We ran r²SCAN on La₂ZnGaSiAsO₂ (space group #160) and found that its magnetic moment is 0.00 μB/atom.
When dithallium oxide (Tl₂O) (space group #227) is calculated with r²SCAN, the magnetic moment is 0.00 μB/atom.
We ran r²SCAN on terbium dodecaboride (TbB₁₂) (space group #225) (remark: 4f moments left out) and found that its magnetic moment is 0.00 μB/atom.
We ran r²SCAN+rVV10 on Cd2ZnBeS4 (space group I-4) and found that its magnetic moment is 0.00 μB/atom.
We ran rev-vdW-DF2 on KMg₂SbP (space group #129) and found that its magnetic moment is 0.00 μB/atom.
We ran r²SCAN+rVV10 on (NO)(CO2)(BF4) (space group P-1) and found that its magnetic moment is 0.00 μB/atom.
When RbBa₂Al₅Si₃O₁₆ (space group #1) is calculated with r²SCAN, the magnetic moment is 0.00 μB/atom.
We ran r²SCAN+rVV10 on PbInTeI (space group #160) and found that its magnetic moment is 0.00 μB/atom.
We ran r²SCAN+rVV10 on In₅Sn₂Bi₅ (space group #12) and found that its magnetic moment is 0.00 μB/atom.
When Os₃O₈ (space group #65) is calculated with r²SCAN (remark: the magnetic order is undecided), the magnetic moment is 0.00 μB/atom.
We ran r²SCAN+D4 on ScBr₂Cl (space group #12) and found that its magnetic moment is 0.00 μB/atom.
When Rb2Sn2O3 (space group Pnma) is calculated with r²SCAN, the magnetic moment is 0.00 μB/atom.
We ran r²SCAN+rVV10 on YAlH₆ (space group #166) and found that its magnetic moment is 0.00 μB/atom.
When Pb₃As₂ (space group #166) is calculated with vdW-DF3-opt2, the magnetic moment is 0.00 μB/atom.
When KCu₂Te₂ (space group #139) is calculated with r²SCAN, the magnetic moment is 0.00 μB/atom.
When Na₂Pt₃Sb₂O₁₂ (space group #2) is calculated with r²SCAN+rVV10, the magnetic moment is 0.00 μB/atom.